InN0.938As0.062 (P63mc), random alloy / r2SCAN / energy of mixing 46.9 meV per atom / solid-solution interaction parameter W 1.599 eV per shared site / density 6.80 g cm⁻³ / (V − V$_{Vegard}$)/V$_{Vegard}$ -0.3 %